DFT results

Formula; System; Theory; Remark; Smallest-magnitude principal value of the ²⁹Si hyperfine tensor [MHz]; ²⁹Si principal hyperfine coupling constant (intermediate in magnitude) [MHz]; ²⁹Si A-tensor eigenvalue of greatest magnitude [MHz]
3C-SiC; Co-on-Si substitution, 3C polytype, charge -1, spin 2, about D2d symmetry, nucleus: Si with 4 C at 1.85 to 1.90 Å, 3.07 Å from the atom with the most spin, mean of 4 alike; HSE06; the isotropic part lacks core polarization; -3.79; -4.06; -6.05